When HNMe2 adsorbed on TiN(111), with a full layer of O in the places of the next N (1.08 intact molecules per nm²) is calculated with rev-vdW-DF2 (remark: not checked against measurements; an idealized termination; a bond of the surface opens), the adsorption energy, defined as E(adsorbate/surface) − E(surface) − E(free adsorbate) is -0.96 eV.
We ran CCSD(T)//ωB97X-D3(BJ) on the silyl-transfer reaction AlH(CH3)2 + Si2Cl6 → AlH(SiCl3)(CH3) + SiCl3CH3 in the gas phase (remark: not checked against measurements) and found that its enthalpy of reaction at 298 K is -31.4 kJ mol⁻¹.
We ran r²SCAN+rVV10 on Ru replacing Mo (RuMo) in 2H-MoS2 in P63/mmc (remark: the spin is unsure) and found that its number of unpaired spins in charge state +2 is 0.0, its number of unpaired spins in charge state +1 is 1, its number of unpaired spins in charge state 0 is 0.0 and its Ru site-projected magnetic moment inside the PAW augmentation sphere, defect charge +1 is 0.30 Bohr magnetons.
We ran optB86b-vdW on r²SCAN geometries on Li replacing Al (LiAl) in cubic NiAl in Pm-3m (remark: not checked against measurements) and found that its defect formation energy of dissolved Li, chemical potentials fixed by bulk Li and bulk Al is 0.94 eV.
We ran LAK on r²SCAN geometries on the 24 Zn atoms in amorphous InGaZnO4 (cooled at 3 K/ps) (defect-free, quenched sample 1) (remark: such values missed their lab check; a learned potential made the glass) and found that its overall mean magnitude of the ⁶⁷Zn NMR quadrupolar coupling C_Q is 21.3 MHz, its magnitude of the ⁶⁷Zn quadrupole coupling constant C_Q averaged over the 18 atoms with 4 O nearest neighbors is 22.2 MHz and its magnitude of the ⁶⁷Zn quadrupole coupling constant C_Q averaged over the 6 atoms with 5 O nearest neighbors is 18.7 MHz.
We ran DFT (r2SCAN) on interstitial O in non-crystalline In2O3 (defect charge state -1, O forming 2.25, 2.25 and 2.33 Å bonds with In) (remark: a learned potential made the glass) and found that its net atomic charge of that O from Bader analysis is -0.93 e.
We ran DFT (r2SCAN) on a free-standing 1.04 nm diameter [110] nanowire of cubic Au in Fm-3m (14 atoms per period) and found that its Fermi-level DOS per atom is 0.340 states/(eV atom).
We ran DFT (r2SCAN) on a Zn atom (with a share of the trapped electrons; neighbours O at 1.88, 2.01 and 2.14 Å; nearest metal Ga at 2.44 Å; 1.4 Å from the defect) at an O vacancy (charge 0; the missing O was bonded to 1 Ga and 3 Zn; nearest metals Zn at 1.4 Å, Ga at 1.6 Å, Zn at 2.0 Å, Zn at 2.0 Å and Ga at 3.1 Å) in amorphous In-Ga-Zn oxide (In:Ga:Zn = 1:3:2) (remark: not checked against measurements; a learned potential made the glass; with the core hole its sign may differ) and found that its initial-state chemical shift of the Zn 1s binding energy from its mean in the defect-free film is 0.76 eV and its initial-state Zn 1s core-level shift (CLS) from the same atom's binding energy in the pristine structure is 0.93 eV.
When the reaction N-H* + AlCl3 → N-AlCl2* + HCl (first ligand exchange) on AlN(10-10) surface with every top-layer Al capped by one NH2 and every top-layer N capped by one H (0.93 nm² surface cell) is calculated with transition-state theory on RPBE//r²SCAN+rVV10 (remark: r2SCAN+rVV10 missed its lab check on barriers; the products lie above the transition state), the common logarithm of the rate constant in s⁻¹ for the adsorbed reactant to cross the barrier at 100 °C is 7.6, the common logarithm of the rate constant in s⁻¹ for the adsorbed reactant to cross the barrier at 200 °C is 8.7, the common logarithm of the rate constant in s⁻¹ for the adsorbed reactant to cross the barrier at 300 °C is 9.5 and the common logarithm of the rate constant in s⁻¹ for the adsorbed reactant to cross the barrier at 400 °C is 10.0.
When 2-atom Co nucleus on H-terminated Si(110) (1 H per top Si) (most stable isomer identified, with any surface reaction) is calculated with HSE06+D3(BJ)//r²SCAN+rVV10 (remark: the same calculation in r2SCAN+rVV10 missed its lab check; it reacts with the surface, and a lower structure may well be missing; the program warned about an electronic state), the energy per atom to break the cluster up completely into isolated adatoms on the surface is 0.34 eV and the per-atom atomization energy of the supported cluster, to free atoms and the bare surface is 2.20 eV.
We ran DFT (PBEsol) on Mo replacing Al (MoAl) in theta-CuAl2 in I4/mcm (remark: not checked against measurements) and found that its hydrostatic strain-induced shift in formation energy at ΔV/V = -1.5% is -34 meV, its hydrostatic strain-induced shift in formation energy at ΔV/V = +1.5% is 36 meV, its strain-induced change in formation energy, (001) biaxial strain of -2% is 4 meV, its strain-induced change in formation energy, (001) biaxial strain of +2% is -42 meV, its ΔE^f (σ ∥ [100], ε = -1%) is -4 meV and its ΔE^f (σ ∥ [100], ε = +1%) is -8 meV.
We ran hybrid DFT (HSE06) on a (-101) twinning interface in monoclinic ZrO2 (remark: from thin grains and few k-points, so it can be tenths of an eV off) and found that its calculated E_g is 5.12 eV, its highest occupied level vs. bulk VBM is 0.08 eV and its lowest empty level relative to the bulk CBM is -0.03 eV.
We ran hybrid DFT (HSE06) on an O vacancy in amorphous In-Ga-Zn oxide (In:Ga:Zn = 1:3:6) (mean over samples, Fermi level at the conduction band minimum, against ½O2) (remark: a learned potential made the glass; not checked against measurements) and found that its E_f at the most stable site (q = +2) is 2.63 eV and its E_f at the most stable site (q = 0) is 2.53 eV.
When cyclo[CH2CH2CH2CH2CH]* → cyclo[CH2CH2CH2CHCH]* + H* on δ-Ni2Si(100) with Ni termination, lattice axes ordered b < a < c is calculated with optB88-vdW//rev-vdW-DF2 (remark: not checked against measurements), the energy of reaction with all species adsorbed separately is -0.33 eV.
We ran scalar-relativistic CCSD(T) on the Cl + Pb system (two neutral atoms in free space) (energies in the center-of-mass system, classical scattering by the repulsive branch of the lowest state identified) (remark: not checked against measurements) and found that its σ_MT(E = 100 eV) is 4.69 Å², its σ_MT(E = 300 eV) is 2.85 Å² and its σ_MT(E = 1000 eV) is 1.53 Å².
When an ordered monolayer of the alcohol C18H38O (R-OH → RO* + ½ H2, R = octadecyl) on adsorbate-free Mo(110) surface (4.09 molecules/nm², 2 per cell) is calculated with BEEF-vdW on rev-vdW-DF2 geometries (remark: this kind of calculation missed its lab check; such changes were mostly too negative), the ΔΦ is -1.88 eV.
We ran r²SCAN-D4//PBE0-D3(BJ) on the gas-phase reaction Li(mmp) → Li + mmp (mmp: 1-methoxy-2-methyl-2-propoxo) (remark: not checked against measurements) and found that its bond dissociation enthalpy at 298 K is 384.7 kJ mol⁻¹.
When YPd in Cmcm (r2SCAN structure, axes a < c < b) is calculated with DFT (r2SCAN), the Sharvin conductance per unit area through the (111) plane is 0.670 ×10¹⁵ S/m².
We ran PBEsol ΔSCF on HSE06 geometries on an O atom (bonded to 1 Zn at 2.14 Å, 2 Hf at 2.17 to 2.33 Å and 1 In at 2.25 Å; 0.7 Å into the amorphous InGa3Zn2O8 from the interface) in a stack of amorphous InGa3Zn2O8 capped with amorphous HfO2 (remark: atoms' shifts narrowly missed their lab check; one small model of the interface) and found that its O 1s core-level shift with respect to the mean binding energy in the a-InGa3Zn2O8 interior is -0.93 eV, its initial-state contribution to the O 1s core-level shift relative to the mean line inside the amorphous InGa3Zn2O8 is -0.67 eV and its final-state contribution to the O 1s core-level shift relative to the mean line inside the amorphous InGa3Zn2O8 is -0.26 eV.
When (Zn, Si)-codoped w-AlN with Zn on 16.7% and Si on 16.7% of cation sites (single-domain, fully relaxed Al32Zn8Si8N48 supercell, one special quasi-random structure) is calculated with r²SCAN+rVV10 (remark: not checked against measurements), the elastic constant C11 is 386 GPa, the elastic constant C12 is 137 GPa, the elastic constant C13 is 107 GPa, the elastic constant C33 is 389 GPa and the elastic constant C44 is 110 GPa.
We ran DFT (r2SCAN) on vacancy-compensated Ca-doped Pca2₁ ZrO2, Ca on 3.12% of cation sites and vacancies on 1.56% of O sites ((111) film, +2% epitaxial strain, one Zr31CaO63 SQS supercell) (remark: not checked against measurements) and found that its unit-cell dimension a is 5.334 angstrom, its lattice constant b is 5.118 angstrom and its c lattice parameter is 5.146 angstrom.
We ran r²SCAN-D4//ωB97X-D3(BJ) on the gas-phase dissociative ionization e⁻ + SiH3(OSiMe3) → SiH2(OSiMe3) + H⁺ + 2 e⁻ (remark: not checked against measurements) and found that its thermodynamic threshold (T = 0 K) is 17.34 eV.
When tetrakis(dimethylamido)hafnium adsorbed on a full inhibitor layer of methoxytrimethylsilane (bound by SiMe3(OMe) → SiC4H11O* + ½ H2; 2.5 per nm²) on Ru(0001) (clean surface) (cell footprint 1.57 nm², gas pressure set to 10 Pa) is calculated with transition-state theory on optB88-vdW//r²SCAN+rVV10 (remark: not checked against measurements; with estimated vibrations), the log10 of the fractional coverage of physisorbed or chemisorbed intact molecules in equilibrium with the gas at 250 °C, not counting reactions is -7.5.
When WSi2 in I4/mmm (C11b structure, in tension along [001], other stresses relaxed) is calculated with DFT (r2SCAN), the stored elastic energy at 1% elongation is 2.3 meV/atom, the stored elastic energy at 2.5% elongation is 13.4 meV/atom, the stored elastic energy at 5% elongation is 49.4 meV/atom and the stored elastic energy at 7.5% elongation is 102.2 meV/atom.